Simulation summary

Compound, Case, Functional, Remark, Result
H_i in a-Ga-Zn-O (Ga:Zn = 2:1), 168-atom sample no. 4, HSE06 + transition-state theory with r2SCAN prefactors, "a learned potential made the glass; the activation energy is too high, to judge by measurements", "log10 of the defect's diffusivity in cm²/s (charge +1, at 100 °C) -19.6; log10 of the defect's diffusivity in cm²/s (charge +1, at 200 °C) -15.4; log10 of the defect's diffusivity in cm²/s (charge +1, at 300 °C) -12.8; log10 of the defect's diffusivity in cm²/s (charge +1, at 400 °C) -11.0"
InGaZnO4 in a low-density amorphous state at 5.24 g/cm³, "Zn atom (bonded to 4 O at 1.91 to 2.07 Å), defect-free, quenched sample 6", DFT (r2SCAN), such values missed their lab check; a learned potential made the glass, quadrupole coupling C_Q of ⁶⁷Zn 35.0 MHz; field-gradient asymmetry η 0.17
gas-phase ion-pair formation e⁻ + IrCp(CO)(py) → IrCp(py)⁻ (rearranged) + CO⁺ + e⁻, py: pyridine, PBE0-D3(BJ)//ωB97X-D3(BJ), not checked against measurements, thermochemical threshold energy at 0 K 15.26 eV
gaseous AlMe2(PH3), name: dimethyl(phosphine)aluminium, binary-encounter-Bethe (BEB) theory on Hartree-Fock orbitals with an ωB97M-V threshold, not checked against measurements, "electron-impact ionization rate coefficient (Maxwellian electrons, kT = 2 eV) 2e-15 m³/s; electron-impact ionization rate coefficient (Maxwellian electrons, kT = 3 eV) 8.3e-15 m³/s; electron-impact ionization rate coefficient (Maxwellian electrons, kT = 5 eV) 3.4e-14 m³/s; electron-impact ionization rate coefficient (Maxwellian electrons, kT = 10 eV) 1.3e-13 m³/s"
dissociation of AlCl2Br into AlClBr and Cl in the gas phase, -, PBE0-D3(BJ)//ωB97X-D3(BJ), not checked against measurements, bond dissociation energy at 0 K 4.78 eV
"dissociative electron ionisation of an isolated IrF3Cl molecule into IrF2Cl⁺, atomic fluorine and 2 outgoing electrons", -, PBE0-D3(BJ)//ωB97X-D3(BJ), not checked against measurements; a ground state's spin is unsure, thermochemical threshold energy at 0 K 13.79 eV
a-SiO2 (4.1 OH/nm²), "reaction [C6H14Si]H* + RuO4 → [C6H14Si]ORuO2(OH)* at a full inhibitor layer of butyl(dimethylamino)dimethylsilane (bound by SiMe2(nBu)(NMe2) + H* → SiC6H15* + C2H7N; 2.1 per nm²), 1.45 nm² cell, gas at 10 Pa", transition-state theory on rev-vdW-DF2//r2SCAN+rVV10, not checked against measurements; one patch of a glass that a learned potential made; the slab has a lower form; with estimated vibrations, "Arrhenius activation energy of the reaction from the adsorbed state (250 °C) 0.88 eV; log10 of the rate constant of the reaction from the adsorbed state in s⁻¹ (250 °C) 4.2; log10 of the reverse rate constant in s⁻¹ (250 °C) 0.9; log10 of the forward rate per site in s⁻¹, ignoring the reverse reaction (250 °C) -3.3"
aqueous SiF3-H + OH⁻ reaction (Si-H bond broken), "3 further explicit waters, etchant at 1 mol/L, associative path", ωB97M-V/SMD//B3LYP-D4, this method missed its lab check; the change with temperature is unreliable, "Gibbs energy barrier at 80 °C (largest rise from the reactants or any minimum reached first) 100.1 kJ/mol; log10 of the Eyring rate per bond in s⁻¹ (80 °C, 1 mol/L of etchant) -1.9"